Simulation summary

## 3C-SiC (F-43m), W on Si's site, 3C polytype, charge +1, spin 1/2, about D2d symmetry, nucleus: C with 3 Si at 1.89 to 1.91 Å and 1 W at 1.99 Å, 1.99 Å from the atom with the most spin, mean of 4 alike
PBEsol on HSE06 geometries results
remark: not a gapped ground state in this method
carbon-13 contact hyperfine coupling: -9.02 MHz
¹³C anisotropic hyperfine parameter b (A∥ = a + 2b): 1.17 MHz
net spin within the atom's Voronoi cell: 0.027 electrons